DFT results

According to WC, Mg2Au3AgHg3 (Cm) (remark: doubtful: it includes the strain energy of another functional's geometry) has an energy relative to the composition-weighted average of Mg2Au3Ag4 and Mg2Au3Hg4 in their C2/m forms of -46.53 meV atom⁻¹.